Task: estimate the PBEsol+D3(BJ) result for a (100) slab of InAl2SbAs2 in No. 44 (10.5 Å slab).
Answer: EA 4.3 eV

Task: estimate the revTPSS result for a (10-10) slab of SnSi3 in No. 164 (H-terminated 14.0 Å slab).
Answer: VBM depth below vacuum 4.2 eV